DFT results

| Crystal | Symmetry | Theory | L* | Colour parameter a* | b* (CIELAB color) | Chroma (C*$_{ab}$) |
|---|---|---|---|---|---|---|
| Ca$_2$Au$_2$Ga$_3$ | C2/m, monoclinic | r²SCAN | 83 | 3 | -1 | 3 |